Computed values

CH3NCH2* → CH3NCH* + H* on the Si/Ti-terminated C54-TiSi2(131) surface (lattice parameters a < b < c); RPBE//rev-vdW-DF2; activation barrier from the adsorbed reactant: 0.70 eV; energy of the transition state relative to the gas-phase reactant: -0.54 eV
elementary step SiHCl3* → SiCl3* + H* on the Si termination of tetragonal MoSi2(112) at 16.9 nm⁻² F precoverage, lateral cell area: 1.24 nm²; RPBE//rev-vdW-DF2 (remark: the surface itself rearranges; the layer rearranges into a higher form than its reference, and a lower one may exist; may include a further rebuilding of the surface; further bonds break past the saddle); reverse activation barrier from the separately adsorbed products: 2.40 eV; energy of the transition state relative to the gas-phase reactant: 4.36 eV; energy of the transition state less that on the clean surface, both relative to the gas: 3.46 eV
CoCp2 adsorbed on bare W(110), 0.88 intact molecules per nm²; r²SCAN+rVV10 (remark: partly dissociated, with a bond stretched by over 18%); deformation energy of the surface: 0.67 eV; deformation energy of the adsorbate: 6.49 eV; interaction energy of the deformed adsorbate and surface: -11.03 eV; nonlocal dispersion term of the adsorption energy: -1.15 eV
Ga2O3 with an amorphous structure, Ga atom (neighbours O at 1.85, 1.88, 1.90 and 1.96 Å; nearest metal Ga at 2.99 Å; 3.76 Å from the defect) at an O vacancy (charge +1; the missing O was bonded to 3 Ga; nearest metals Ga at 1.7 Å, Ga at 1.7 Å, Ga at 1.8 Å, Ga at 3.7 Å and Ga at 3.7 Å); LAK on r²SCAN geometries (remark: not checked against measurements; a learned potential made the glass; the isotropic part lacks core polarization; this form is never the stable one in HSE06); isotropic ⁶⁹Ga hyperfine coupling: 105 MHz; principal ⁶⁹Ga hyperfine value (smallest in size): 100 MHz; principal ⁶⁹Ga hyperfine value (middle in size): 101 MHz; principal ⁶⁹Ga hyperfine value (largest in size): 113 MHz
AlN(10-10), with one NH2 on each top Al and one H on each top N, band of the rock of CH3 bonded to N (mixed with the antisymmetric N-C stretch of CH3 bonded to N; the 2nd highest in wavenumber of 3 such; 10 modes per cell) at the reacting site after the step N-H* + Hf(NMe2)4 → N-Hf(NMe2)3* + HNMe2, 0.9 nm² cell; PBEsol (remark: the product may have lower forms); harmonic wavenumber (intensity-weighted mean): 1097 cm-1
adsorbed SiF2I on Ni–Si-terminated NiSi(010) (lattice constants ordered b < a < c); r²SCAN+rVV10//rev-vdW-DF2 (remark: the same calculation in rev-vdW-DF2 missed its lab check); formation energy (against HF(g), SiH4(g), HI(g) and H2(g)): -4.61 eV
gaseous Y(OH)2⁺, singlet, cation of: dihydroxoyttrium; ωB97X-D3(BJ); Hirshfeld charge on the Y atom: 1.42 e; Hirshfeld charge on each hydroxo ligand: -0.21 e
amorphous Al2O3 surface with an OH density of 7.2 nm⁻², reaction [C2H5O]* + Hf(NMe2)4 → NMe2* + [C2H5O]Hf(NMe2)3 (Hf(NMe2)4 = tetrakis(dimethylamido)hafnium) at a full inhibitor layer of ethanol (bound by EtOH + OH* → C2H5O* + H2O; 5.4 per nm²), less one molecule per cell,, in-plane cell area 1.11 nm², pressure of the gas 10 Pa; transition-state theory on ωB97M-V//r²SCAN+rVV10 (remark: not checked against measurements; from a constrained structure, not a true saddle; one patch of a glass that a learned potential made; the slab has a lower form; with estimated vibrations); Arrhenius activation energy of the reaction from the adsorbed state (250 °C): 1.11 eV; log10 of the rate constant of the reaction from the adsorbed state in s⁻¹ (250 °C): -0.7; log10 of the reverse rate constant in s⁻¹ (250 °C): 4.8; log10 of the reaction probability per collision (250 °C): -11.4
Al3Ta [I4/mmm], jump of one host Al atom into a neighboring Al vacancy, 2.86 Å jump with fractional vector 0, -0.5, 0.25, from the 2b Al site to the 4d Al site, D022 structure; PBEsol + a wind-force scattering model (remark: the same calculation in r2SCAN missed its lab check; may be far off, as the crystal has few carriers; the calculated sign isn't robust; its sign is often wrong in transition metals); electron-wind coefficient K, the wind's effective charge times the resistivity (negative if pushed along the electron flow) (current along the jump): -21 μΩ cm
gas-phase ion-pair formation e⁻ + SnCl4(SMe2) → SnCl3(SMe2)⁺ + Cl⁻ + e⁻; B2GP-PLYP-D3(BJ)//ωB97X-D3(BJ) (remark: not checked against measurements); thermochemical threshold energy at 0 K: 6.53 eV
the gas-phase reaction In(OiPr)3 → In(OH)(OiPr)2 + propene; transition-state theory on CCSD(T)//PBE0-D3(BJ) (remark: not checked against measurements); log10 of the high-pressure rate constant in s⁻¹ (200 °C): -13.7; log10 of the high-pressure rate constant in s⁻¹ (300 °C): -8.7; log10 of the high-pressure rate constant in s⁻¹ (400 °C): -5.2
In-Ga-Zn oxide (amorphous, 1:1:2 metal atomic ratio), O atom (bonded to 4 Zn; 3.04 Å from the defect) at an O vacancy holding one H (charge +1; as H on metal; the missing O was bonded to 2 In and 2 Zn; nearest metals Zn at 1.8 Å, In at 2.1 Å, In at 2.3 Å, Zn at 2.5 Å and In at 3.1 Å); LAK on r²SCAN geometries (remark: such values missed their lab check; a learned potential made the glass); quadrupole coupling C_Q of ¹⁷O: -1.99 MHz